First-principles data

With PBE0-D3(BJ)//ωB97X-D3(BJ), we obtain for the gas-phase dissociative ionization e⁻ + AlCpMe2 → AlMe2⁺ + Cp + 2 e⁻ (remark: not checked against measurements) a thermochemical threshold energy at 0 K of 9.51 eV.
With HSE06, we obtain for O_i in the W(110)-electrode/amorphous HfO$_{2}$/W(110)-electrode stack with 6.2 nm⁻² of excess O (1.4 Å from the outermost electrode layer at interface 2, areal density 8.8×10¹³ cm⁻²) (remark: one site in one model) a number of Bader electrons that the electrode gains from the defect of -1.03 and a Bader charge of the O atom of -1.30 e.
With r²SCAN, we obtain for Al migration by the interstitial mechanism in HfSiO4 (I41/amd) (path: the lowest for long-range travel along one line, charge +3) (remark: not checked against measurements) a migration barrier of 0.53 eV, a migration volume (positive if pressure raises the barrier) of 2.5 Å³, a slope of the migration barrier with tensile biaxial strain in the (001) plane of -82 meV/% and a slope of the migration barrier with tensile strain under uniaxial stress along [100] of -39 meV/%.
With HSE06, we obtain for a Ni$_{Al}$ center in alpha-AlF$_{3}$ (remark: a further charge may be stable; this method missed its lab check) a highest stable charge of 1 e and a lowest stable charge of -1 e.
Calculations on gaseous MoCp2Br⁻ (singlet, anion of: bromobis(cyclopentadienyl)molybdenum) with ωB97M-V//ωB97X-D3(BJ) yield an electronic energy of the triplet relative to the singlet of 0.29 eV.
With r²SCAN+rVV10, we obtain for O$_{3}$ on dimer-reconstructed diamond(100) (2×1) with a single H on each dimer atom (molecular adsorption, coverage 0.99 nm⁻²) (remark: the gap nearly closes, so it's sensitive to the cell and method) a net Bader charge on the adsorbate of -0.26 e and a vacuum level shift on adsorption of 0.77 eV.
With r²SCAN + Boltzmann transport, we obtain for beta′-CuZn (remark: this method missed its lab check) an electron mean free path at 295 K, as ρλ over the phonon-limited resistivity of 18.4 nm and a current-weighted electron mean free path at 295 K of 19.2 nm.
With r²SCAN+rVV10, we obtain for the reaction Ru(EtCp)2 → C14H17Ru* + H* (by C-H scission; Ru(EtCp)2 = bis(ethylcyclopentadienyl)ruthenium) at a full inhibitor layer of acetylacetone (enol) (bound by Hacac → C5H7O2* + ½ H2; 2.7 per nm²) on clean (110) surface of tungsten (slab cell with a surface area of 1.48 nm²) (remark: an unconfirmed saddle) a reacting C-H distance at the transition state of 1.59 Å, a reacting H-W distance at the transition state of 1.81 Å and a reacting C-W distance at the transition state of 2.49 Å.